Simulation summary

Within GGA-PBEsol, Ir3Si (I4/mcm) is found to have a density of states within about 0.4 eV of the Fermi energy of 0.584 states/eV per atom.
A (110) slab of La₂Ni₂Ga (Cmmm, #65) (11.3 Å slab) was studied in GGA-PBEsol, where its workfunction equals 2.6 eV.
The (11-20) surface of MgPb2S2Se (P-3m1) (8.1 Å film) was studied in GGA-PBEsol, where its surface formation energy equals 0.4 J m-2.
Within B1WC, an Ir dopant on a Cd site (Ir_Cd) in hawleyite (cadmium(II) sulfide) (sublattice concentration 1/16) is found to have a theoretical widest DOS gap near the Fermi level EF of 1.109 eV, a theoretical gap between the highest occupied and lowest unoccupied levels of 1.109 eV, a net magnetic moment of the simulation cell (spin only) of 3 μB and a largest local magnetic moment (spin contribution) of 1.796 μB. Experimentally, undoped CdS (sphalerite, F-43m) has a band gap of 2.4 eV.
Within SCAN, a (110) slab of zircon-type scandium orthoarsenate (I4₁/amd, #141) (4.8 Å slab) is found to have an IP of 8.2 eV.
A (100) slab of Ru₂Co₃ (C2/m, #12) (3.6 Å slab) was studied in GGA-PBEsol, where its density of states within about 0.2 eV of the Fermi energy equals 1.664 states/eV per atom, its spin polarization around the Fermi energy equals -22.74 % and its largest local magnetic moment (spin contribution) equals 1.734 μB.
A (100) thin film of Pt₂AgZn₂ (slab thickness of about 7 Å, indexed in the ordered cell, Pt atoms nearest the surface replaced with Rh) was studied in GGA-PBEsol, where its density of states within about 0.2 eV of the Fermi energy equals 0.804 states/eV per atom.
Within MACE-MPA-0 (machine-learned potential), Ti₅Ni₆Al (Immm, #71) (remark: without LO-TO splitting) is found to have a highest phonon wavenumber at q = 0 (without LO–TO splitting) of 342 cm-1.
A (100) slab of BaPtNiAl₅ (Imm2, #44) (4.1 Å slab) was studied in r²SCAN, where its surface formation energy equals 1.2 J m-2.
Within PET-OMat-S (machine-learned potential), CoNi₃Cu₄ (Fmm2, #42) is found to have an isotropic aggregate VS of 2.603 km s⁻¹ and a Debye temperature from elastic wave velocities of 388.0 K.
Ta₃Ag₂ (I4/mmm, #139) was studied in HSE, where its density of states within about 0.2 eV of the Fermi energy equals 0.475 states/eV per atom.
Ti₆CoCu (I4/mmm, #139) was studied in EAM (force field) (remark: without LO-TO splitting), where its highest phonon wavenumber at q = 0 (without LO–TO splitting) equals 280 cm-1.
Within r²SCAN+D4, a neutral Se vacancy (next to 1 Al and 2 In) in AgIn4AlSe8 (P-42m) (28-atom cell, from the pure elements) is found to have a defect formation energy of 2.4 eV.
LaY₂Cu (P4/mmm, #123) was studied in r²SCAN, where its E_f equals -0.1 eV/atom.
Neutral interstitial Co (Coᵢ) in 4H-carborundum (vs. pure elements, 72 atoms/cell) was studied in r²SCAN, where its defect formation energy equals 5.4 eV.
monoclinic zinc diarsenide was studied in evGW0@r²SCAN, where its theoretical widest DOS gap near the Fermi level EF equals 0.827 eV and its theoretical gap between the highest occupied and lowest unoccupied levels equals 0.827 eV. In the lab, ZnAs2 (P21/c) shows a band gap of 0.92 eV.
Co₂Pt₂NiAl₅ (Amm2, #38) was studied in r²SCAN, where its bulk modulus K equals 183 GPa.
Within r²SCAN, a (010) slab of dicopper trioxide (Cu₂O₃) (Fdd2, #43) (5.9 Å slab) is found to have a surface formation energy of 1.3 J m-2.
Within vdW-DF2, a sheet of YFBr2 (Immm) (3 layers) is found to have a theoretical minimum direct energy gap of 3.714 eV.
Within LDA, Br substituting for O (4-fold site) in Zn3V2O8 (Cmce) (1 in 16) is found to have a net magnetic moment of the simulation cell (spin only) of 1 μB and a largest local magnetic moment (spin contribution) of 0.910 μB.
Within HSE, a neutral Al-on-Ag antisite (Al_Ag) (next to 5 Ag, 5 Al and 2 Y) in YAg₇Al₅ (C2, #5) (vs. pure elements, 26 atoms/cell) (remark: doubtful: it includes the strain energy of another functional's geometry) is found to have a defect formation energy of 0.2 eV.
Within GGA-PBEsol, a (112̄0) slab of Na₃LaCl₆ (R3̄, #148) (7.0 Å slab) is found to have an electron affinity (EA) of 2.6 eV.
Mg₂Y₃Au₃Zn (Cm, #8) was studied in r²SCAN, where its unit cell dimension a equals 7.511 Å, its b equals 13.10 Å and its lattice parameter c equals 4.005 Å.
Ru₂Ir (P3̄m1, #164) was studied in MACE-MPA-0 (machine-learned potential), where its cell volume per atom equals 14 Å^3/atom.